DFT results

formula	symmetry	method	theoretical E_gap [eV]
Li2MgSi	F-43m	DFT-HSE06	0.5